Computed values

At the LDA level, a (110)-oriented rock salt thallium monoiodide surface (7.6 Å film) (remark: doubtful: it includes the strain energy of another functional's geometry) shows an E_surf of 0.3 J/m². At the PBEsol level, P incorporated on the O sublattice (PO) (next to 2 Ti) in Ba2NbTiO6 in P4/mmm, No. 123 (1 in 24) shows a lattice constant a of 5.720 Å, a c lattice constant of 4.149 Å, an average bond length at the dopant site (2 nearest neighbors) of 2.249 Å and a volume change per atom of 3.259 %. According to MACE-MPA-0 (machine-learned potential), a neutral Sb-on-P antisite (SbP) in GaAlPSb in P3m1, No. 156 (36-atom cell, from the pure elements) has an energy of formation of 0.3 eV. According to PW91, N incorporated on the O sublattice (NO) (site 4 of 5) in Mg2Zn3O5 in R3m, No. 160 (1 in 15) (remark: doubtful: it includes the strain energy of another functional's geometry) has an energy of substitution of 4.7 eV. At the PBE level, a neutral missing Sb atom (VSb) in PbSb2O6-type strontium metaantimonate in P-31m, No. 162 (27-atom cell, from the pure elements) (remark: doubtful) shows an energy of formation of 12.4 eV. According to PBE, Rb2CaZnBr6 in Fm-3m, No. 225 has an average electron effective mass of 0.32 m_0. According to GLLB-SC, BaSe2 (barium diselenide) in C2/c, No. 15 has a calculated E_g of 1.7 eV. According to PBE, Pb substituting for Sc in Sc2InAlN4 in C2/m (1 in 8) has a net spin magnetic moment per cell of 0.926 μ_B and a maximum site-projected spin moment of 0.192 μ_B. At the PBE level, HgTeWO6 in P-421m, No. 113 shows a lattice constant a of 5.360 Å and a c lattice constant of 9.545 Å. At the PBE level, a (110)-oriented zinc blende boron nitride surface (7.6 Å film) (remark: doubtful: it includes the strain energy of another functional's geometry) shows an E_surf of 3.1 J/m². According to PW91, Sr2ZrTiO6 in Fm-3m (remark: doubtful: it includes the strain energy of another functional's geometry) has a formation energy referenced to the Pm-3m phases of SrTiO3 and SrZrO3 of 1.759 meV/atom. At the PBE level, a (010)-oriented Ge2BiSbTe5 surface in Cm, No. 8 (6.1 Å film) shows an ionization energy of 4.3 eV. At the PBE level, Bi substituting for Sn (site 2 of 2) in Ag3Zn3Sn2 in Pmm2 (1 in 8) shows a DOS within ~0.4 eV of E_F of 0.314 states/eV per atom. At the LDA level, a (001)-oriented Ru2Rh surface in C2/c, No. 15 (10.6 Å film) shows an E_surf of 3.0 J/m². According to PBEsol, a (110)-oriented MnCoB4 surface in Pmm2, No. 25 (4.7 Å film) (remark: doubtful) has an E_surf of 2.7 J/m². According to WC, a neutral Zr-on-Hf antisite (ZrHf) in Hf3ZrN4 in Pm-3m, No. 221 (32-atom cell) has a DOS within ~0.4 eV of E_F of 0.296 states/eV per atom. According to vdW-DF-C09, a two-dimensional crystal of WMoSTe3 in Pmc21, No. 26 (1 layer) (remark: doubtful: it includes the strain energy of another functional's geometry) has a ΔE_f of -0.2 eV atom⁻¹. According to PBE, the (100) surface of TiNiGeSi in Pmn21 (7.7 Å film) has a DOS within ~0.2 eV of E_F of 0.571 states/eV per atom. At the PBE+D4 level, a (10-10)-oriented Al5InSb6 surface in P31m, No. 157 (6.5 Å film) shows an electron affinity (EA) of 4.5 eV. According to HSE06, Se incorporated on the Br sublattice (SeBr) in RbSn2AsBr2 in P-6m2, No. 187 (1 in 8) (remark: doubtful) has a calculated largest gap near E_F of 0.299 eV, a net spin magnetic moment per cell of 0.500 μ_B and a maximum site-projected spin moment of 0.049 μ_B. At the PBEsol level, HfZrO4 in P21/m shows a lattice constant a of 6.268 Å, a unit-cell parameter b of 3.571 Å, a c lattice constant of 6.269 Å and a lattice angle β of the conventional cell of 110.6 °. At the PBEsol level, a neutral Ti vacancy in rutile TiO2 in P42/mnm (24-atom cell) (remark: doubtful: the moment doesn't fit the electron count, so bands are partly filled on this k-mesh) shows a net spin magnetic moment per cell of 3.84 μ_B and a maximum site-projected spin moment of 0.743 μ_B. According to PBEsol, AgPb3 in Fm-3m, No. 225 has a volume of 27 Å3/atom. According to PBE, Sb incorporated on the Si sublattice (SbSi) in Pt2Si (diplatinum silicide) in I4/mmm, No. 139 (1 in 8) has a DOS within ~0.4 eV of E_F of 0.252 states/eV per atom.